DFT results

## C1 Cr6 N1 Sb2 in Fm-3m
DFT (PBE) results
shear modulus: 63 GPa
Young's modulus: 167 GPa

## As4O3S3 in R-3
r2SCAN+D4 results
volume: 22.3 Å³ per atom